Ir3CoTi4As4 (P-43m)
functional: r²SCAN
B0: 182 GPa

MgGe2I6 (C2/m)
functional: rSCAN
direction-averaged hole mass mh (harmonic mean): 0.910 m0

A15 V3Ge (Pm-3n), Be substituting for Ge, 1 in 8
functional: GGA-PBEsol
ΔE_sub: 1.85 eV

orthorhombic yttrium orthoaluminate, tantalum substituting for yttrium, 1 in 8
functional: SevenNet-0 (machine-learned potential)
ΔE_sub: 5.43 eV

GaMn2W(110) surface (Fm-3m), 8.3 Å film
functional: DFT-LDA
vacuum work function: 5.05 eV

Ti2CAs (P6_3/mmc), aluminum substituting for arsenic, 5.56% Al
functional: GGA-PBEsol
electronic DOS in a window of about ±0.4 eV centered on the Fermi energy: 0.516 states/eV per atom

Ni2RhHf (P4/mmm), neutral vacancy on the hafnium sublattice, 32-atom cell, from the pure elements
functional: GGA-PBEsol
defect formation enthalpy ΔHf: 5.46 eV

Bi4AuPd2 (R-3m)
functional: MACE-MPA-0 (machine-learned potential)
remark: without LO-TO splitting
highest-frequency Γ mode without LO–TO splitting: 126 1/cm

GaInLi2Se4 (I-4), neutral antisite gallium on the lithium sublattice (site 1 of 2), 40-atom cell, from the pure elements
functional: r²SCAN
defect formation enthalpy ΔHf: 3.27 eV

L10 NiCo(110) surface, 5.1 Å film
functional: GGA-PBEsol
mean nearest-neighbour distance: 2.401 Å
slab thickness between the outermost nuclei: 3.390 Å
shortest nearest-neighbor distance: 2.391 Å

HfNiGe2 (Pmn21)
functional: MACE-MPA-0 (machine-learned potential)
VRH shear modulus G: 32.03 GPa
Young's modulus (Voigt–Reuss–Hill average): 87.06 GPa
isotropic Poisson ratio (VRH): 0.359
polycrystalline longitudinal sound velocity: 3.861 km/s
vt (polycrystal): 1.810 km/s
θD from the mean sound velocity: 239.5 K

HfCu2S3 (P2_1/m)
functional: r²SCAN
enthalpy of formation: -1.05 eV/atom

Tb2Ba3O5Cl2 (I4/mmm), lutetium substituting for terbium, 1 in 4
functional: TASK
remark: doubtful
computed E_gap (HOMO-LUMO): 0.849 eV

TaAlTiNaO6 (R3)
functional: RPA@r²SCAN
remark: doubtful: it includes the strain energy of another functional's geometry
ΔE_mix vs. R-3 NaAl2TaO6 and R-3 NaTi2TaO6: 5.660 meV atom⁻¹

Sn2ZrS2Se4, nanosheet
functional: DFT-LDA
remark: doubtful
conduction band minimum below the vacuum level: 5.93 eV

ZrMg14Ca (P4/mmm), neutral vacancy on the magnesium sublattice (site 2 of 5), 32-atom cell, from the pure elements
functional: HSE
remark: doubtful: it includes the strain energy of another functional's geometry
defect formation enthalpy ΔHf: 0.81 eV